We ran DFT-PBEsol on Hg2SiSe3S (space group P1) and found that its cell volume per atom is 24.8 Å^3/atom.
We ran DFT-PBEsol on InPdZr₂ (space group P4/mmm, No. 123) and found that its second-order elastic constant C13 is 106.5 GPa, its second-order elastic constant C33 is 178.7 GPa, its second-order elastic constant C44 is 73.41 GPa, its direction-averaged Drude plasma frequency is 4.422 eV, its unscreened plasma energy in the basal plane is 4.387 eV and its bare c-axis plasma frequency ω_p,c is 4.490 eV.
When AuGaNiSr (space group R3m, No. 160) is calculated with DFT-HSE06, the computed band gap is 0.00 eV.
We ran DFT-HSE06 on Be₇PbS₅Se₃ (space group P3m1, No. 156) (remark: doubtful: the gap is so narrow that the bands may be inverted) and found that its m_e* is 1.00 m_e.
When rock salt BrNa is calculated with DFT-r2SCAN, the m_e* is 0.33 m_e.
When Al₇Pt (space group C2/m, No. 12) is calculated with DFT-PBEsol, the ρ(300 K) is 11.4 micro-ohm cm.
We ran PBEsol+SOC on CrIr₃ (space group P2/m, No. 10) (remark: not the ground state) and found that its magnetic moment is 0.00 μ_B/atom.
When LaBiFe2O6 (space group R32) is calculated with AM05+U, the cell volume per atom is 11.8 Å^3/atom.
When Cs2CaCdBi2 (space group P-4m2) is calculated with DFT-PBEsol (remark: doubtful: the gap is so narrow that the bands may be inverted), the m_e* is 0.07 m_e.
We ran DFT-r2SCAN on GeTi (space group P4/mmm, No. 123) and found that its ρ_calc is 5.787 g/cm³, its mean nearest-neighbour distance is 2.827 Å, its a-axis lattice constant is 2.899 Å, its cell length c is 12.34 Å and its avg. NN distance at the Ge site (12 neighbors) is 2.930 Å. Experimentally, GeTi (orthorhombic, Pmm2) has a density of 5.86 g/cm³.
When NbRu₂ (space group Fd3̄m, No. 227) is calculated with MACE-MPA-0 (machine-learned potential), the formation energy is -0.04 eV/atom.
When ordered Mg₀.₅Hg₀.₅Te (space group Pmn2₁, No. 31) (2 GPa) is calculated with DD-PBE0, the computed band gap is 1.42 eV.
We ran DFT-r2SCAN on C₃HfNbTi (space group Imm2, No. 44) and found that its DOS within ~0.2 eV of E_F is 0.260 states/eV per atom, its direction-averaged Drude plasma frequency is 5.313 eV and its (ρλ)_avg over directions is 11.95 10⁻¹⁶ Ω m².
We ran PET-OMat-S (machine-learned potential) on CdB2GeO6 (space group R-3) (remark: without LO-TO splitting) and found that its ω_max(Γ) is 1200 cm-1.
When L12 Ni3Fe (space group Pm-3m) (-2% uniaxial strain along [110]) is calculated with r2SCAN+rVV10, the DOS within ~0.2 eV of E_F is 0.580 states/eV per atom, the mean Fermi speed is 3.908 10⁵ m/s, the spin polarization around the Fermi energy is -55.54 %, the max. atomic spin moment m_s is 3.188 Bohr magnetons, the strain energy per atom is 4.523 meV atom⁻¹ and the applied uniaxial stress (σ > 0 for tension) is -6.801 GPa. In experiments on unstrained Fe0.25Ni0.75 (Pm-3m), the ordered moment is 3.1 μB (single crystal, for Fe, 300 K, atomically ordered, neutron scattering).
When BaZnGa2Al (space group I-4m2) is calculated with MS-PBEl, the cell volume per atom is 22.4 Å^3/atom.